First-principles data

ZnGaCr4S8 in F-43m by r²SCAN -> spectral reflectance R(λ) at 450 nm 31 %, spectral reflectance R(λ) at 550 nm 30 %, spectral reflectance R(λ) at 633 nm 27 %, spectral reflectance R(λ) at 650 nm 26 %
MgGaAlS4 in I-4 by r²SCAN -> zz component of the S electric-field-gradient tensor in its principal axis system 8.42 ×10²¹ V/m², quadrupole asymmetry parameter for sulfur 0.97, magnitude of e²qQ/h at the S site 14.1 MHz, max. NQR freq. (S) 8.09 MHz